DFT results

orthorhombic Co2Pt in Immm was studied in r2SCAN meta-GGA, where its largest atomic magnetic moment equals 2.10 μB, its magnetisation μ_0M equals 1.35 T, its magnitude of the spin polarisation of the Fermi-level density of states equals 71 % and its ferromagnetic stabilization energy relative to the lowest competing magnetic order equals 125 meV per magnetic atom.
Within r2SCAN meta-GGA, the rhombohedral Na3AlNb2O6(0001) surface in R-3m is found to have an E_vac − E_VBM of 2.76 eV.
NaAg3Bi2Ni4V6O24 in I212121 was studied in r2SCAN+U, where its formation energy per atom equals -1.82 eV per atom.
tetragonal CdSnTe2 in I-42d was studied in r2SCAN+rVV10, where its volume equals 34.0 Å³/atom.
Within r2SCAN meta-GGA, orthorhombic Lu3Fe2Si3 in Cmcm is found to have a K_0 of 103 GPa.
tetragonal silicon dicarbide in P4_32_12 was studied in r2SCANh, where its static dielectric constant κ equals 14.9.
Within r2SCAN+rVV10, monoclinic CaPb4Te5 in C2/m is found to have a K_0 of 44 GPa.
Within r2SCAN, for the best-conducting or the mean polarisation, rhombohedral Sc6HfZr6TaN16 in R-3m (remark: above a zero of ε1 at 1.52 eV that is too damped to count) is found to have a lowest plasmon resonance energy (max-conductivity or avg. polarization) of 14.15 eV.
Within HSE06 hybrid DFT, cubic PbBi12O20 in I23 is found to have a formation energy per atom of -1.07 eV per atom.
monoclinic InSn3As in Cc was studied in HSE06 hybrid DFT, where its computed band gap equals 0.00 eV.
Within r2SCAN meta-GGA, the (010) surface of BeSiP2 in Pmc21 is found to have a surface energy σ of 0.65 J/m2.
tetragonal ordered Ge0.2Si0.8C in I-4m2 was studied in HSE06 hybrid DFT, where its computed minimum direct band gap equals 2.45 eV, its computed fundamental gap including spin–orbit effects equals 2.22 eV, its crystallographic density D_x equals 3.84 g/cm3 and its energy relative to competing phases equals 85 meV atom⁻¹.